Computed values

[ωB97M-V/SMD//B3LYP-D4] first intermediate in the aqueous cleavage of the Ge-O bond of Ge(OH)3-OGe(OH)3 (a cluster model of GeO2) by oxalic acid, 3 further explicit waters, etchant at 1 mol/L, associative path; at this point: adduct: Ge-O Wiberg bond order (bond to the leaving group) = 0.69, IAO partial charge of the central Ge = 1.74 e, IAO charge on the leaving O = -0.93 e
[ωB97M-V/SMD//B3LYP-D4] first transition state in the aqueous cleavage of the Ge-O bond of Ge(OH)3-OH by water, 3 further explicit waters, in pure water, associative path; at this point: Ge-O forms: Ge-O Wiberg bond order (bond to the leaving group) = 0.72, IAO partial charge of the central Ge = 1.76 e, IAO charge on the leaving O = -0.84 e, Wiberg bond index (WBI) for the incipient Ge–O bond = 0.17
[ωB97M-V/SMD//B3LYP-D4] the first intermediate in the aqueous cleavage of the Ge-O bond of Ge(OH)-OGeOH (a cluster model of GeO) by OH⁻, 3 further explicit waters, etchant at 1 mol/L, associative path; at this point: adduct: Ge-O Wiberg bond order (bond to the leaving group) = 0.66, IAO partial charge of the central Ge = 0.77 e, IAO charge on the leaving O = -0.90 e
[ωB97M-V/SMD//B3LYP-D4] second activated complex formed when an aqueous HF₂⁻ ion cleaves the germanium–oxygen bond of the GeO₂ model compound Ge(OH)₃-OGe(OH)₃, no further explicit waters, etchant at 1 mol/L, associative path; at this point: Ge-O breaks and H transfer (remark: the vibrations don't confirm a saddle): Ge-O Wiberg bond order (bond to the leaving group) = 0.14, IAO partial charge of the central Ge = 1.79 e, IAO charge on the leaving O = -0.87 e
[ωB97M-V/SMD//B3LYP-D4] fifth transition state in the aqueous cleavage of the Ge-O bond of GeF3-OSi(OH)3 (a cluster model of a silicate of Ge) by H3PO4, 3 further explicit waters, etchant at 1 mol/L, associative path; at this point: H transfer: Ge-O Wiberg bond order (bond to the leaving group) = 0.42, IAO partial charge of the central Ge = 1.83 e, IAO charge on the leaving O = -0.83 e